Computed values

Within r2SCAN, B₂NP [R3m] (biaxially strained by +0.75% in the (0001) plane) is found to have a lowest optical phonon at the zone centre (negative if imaginary) of 201.2 cm⁻¹.
InGa3Al2N6 [Cm] was studied in PBEsol, where its formation energy equals -0.73 eV per atom.
Within HSEsol, Fe₄PdPt₃ [I4/mmm] is found to have a volume of 13.7 Å³ per atom.
ScRhAu2 [P4/mmm] (-3% uniaxial strain along [110]) was studied in LDA (remark: doubtful), where its energy relative to the unstrained cell equals 9.965 meV/atom.
Within SevenNet-0 (machine-learned potential), MoVFeAl [P4mm] is found to have a volume of 13.8 Å³ per atom.
YCrF₆ [R-3] (biaxially strained by -3% in the (0001) plane) was studied in WC, where its theoretical band gap equals 2.20 eV.
Ti₃Ta₂NbC₆ [P-3m1] was studied in LDA, where its density of states within about 0.4 eV of the Fermi level equals 0.306 states/eV per atom.
Within optPBE-vdW, Se₂S [C2] (remark: doubtful: it relaxed to a cell whose proportions differ from the given one's by over 8%) is found to have a lowest optical phonon at the zone centre (negative if imaginary) of 104.9 cm⁻¹.
WRu2Ir [P4/mmm] was studied in BEEF-vdW, where its density of states within about 0.2 eV of the Fermi level equals 0.735 states/eV per atom, its mean Fermi velocity equals 4.698 10⁵ m/s, its Drude plasma energy (mean over directions) equals 6.033 eV, its Drude plasma energy (in the basal plane) equals 6.057 eV, its Drude plasma energy (along c) equals 5.985 eV and its resistivity times mean free path, ρλ (mean over directions) equals 7.644 10⁻¹⁶ Ω m².
K2NiF4-type dibarium stannate was studied in r2SCAN, where its theoretical band gap equals 3.42 eV.
Within HSE06, Ge₂Si₅C [Pmm2] is found to have a volume of 18.0 Å³ per atom.
LiAg2SO4F [P-42m] was studied in SevenNet-l3i5 (machine-learned potential), where its volume equals 13.5 Å³ per atom.
ordered Hf₀.₅Zr₀.₅S₂ [C2/m] (-3% strain applied along the [010] axis) was studied in HSE06+D3(BJ), where its theoretical smallest direct gap equals 1.519 eV.
ZrNbTi₂Si₄ [Pm] was studied in PET-OMAD-S (machine-learned potential), where its lowest optical phonon at the zone centre (negative if imaginary) equals 146.1 cm⁻¹.
Ti4Ta3VMn2 [Amm2] was studied in r2SCAN, where its formation energy equals 0.06 eV per atom.
Pb2Sn2Se2STe [Pmmm] was studied in PBEsol, where its volume equals 27.9 Å³ per atom.
YScAu₂Ge₂ [P3m1] was studied in LDA, where its density of states within about 0.2 eV of the Fermi level equals 0.284 states/eV per atom.
WMoRhPt [Pmmm] was studied in LDA (remark: without LO-TO splitting), where its highest zone-center phonon equals 214 cm⁻¹.
Within LDA, CaPbHf₂O₆ [Imm2] is found to have a hole mass (harmonic mean over directions) of 1.616 m_e.
Within HSE12, RbKCd2Sb2 [P-3m1] is found to have a theoretical band gap of 0.97 eV.
Within HSE06+D3(BJ), Sb₃P [P-1] is found to have a formation energy of 0.09 eV per atom.
ordered HgSe₀.₅Te₀.₅ [Pmmn] was studied in PBEsol (remark: doubtful), where its density of states within about 0.2 eV of the Fermi level equals 0.494 states/eV per atom.
ordered Ge₀.₂₅Sn₀.₁₂₅Si₀.₆₂₅ [Cm] was studied in PBEsol, where its volume equals 23.5 Å³ per atom.
Within PBEsol, Ba6Se3Te2S [C2/m] is found to have a volume of 36.8 Å³ per atom.